## Mg₃Cu₇Zn₂ (space group R-3m)
DFT-r2SCAN results
L* value: 88
a* coordinate in CIELAB color space: 3
CIELAB b* (+ yellow, − blue): 7
CIELAB chroma C*: 8

## CuAg₄Ga₂ (space group Cmmm)
DFT-r2SCAN results
Vzz(Cu): 1.21 ×10²¹ V/m²
EFG asymmetry parameter η at the Cu site: 0.57
absolute value of eQV_zz/h at the copper nucleus: 6.42 MHz
maximum copper nuclear quadrupole resonance (NQR) frequency: 3.37 MHz
Vzz(Ga): 3.01 ×10²¹ V/m²
EFG asymmetry parameter η at the Ga site: 0.56